DFT results

Formula & Space group & Case & Functional & Result \\
\hline
Ti2Ru7 & Fmmm & +0.5% uniaxial strain along [001] & HSE12s & average DOS within approximately ±0.2 eV of the Fermi level 0.802 states/eV per atom; energy difference ΔE with respect to the unstrained lattice 0.268 meV per atom; stress along the uniaxial loading direction (positive for tension) 1.048 GPa \\
CsCrSO$_{6}$ & P312, #149 & - & GW (G0W0@r2SCAN) & computed energy gap 1.69 eV \\